| compound | case | theory | remark | Mo 3d5/2 XPS peak position on a Fermi-referenced binding-energy scale calibrated with one measured line [eV] | XPS chemical shift of Mo 3d5/2 from the substrate component [eV] |
|---|---|---|---|---|---|
| Mo(110), with half a layer of O in threefold hollows (2×1) | surface Mo atom (bonded to 2 O and 10 Mo, and to Br of the adsorbate; 1.1 Å below the adsorbate-free surface's top heavy atom) beside reacted HBr (split into Br (on Mo) and H (on Mo)), coverage 0.89 per nm² | PBEsol ΔSCF on r²SCAN+rVV10 geometries | other products may be lower | 228.28 | 0.39 |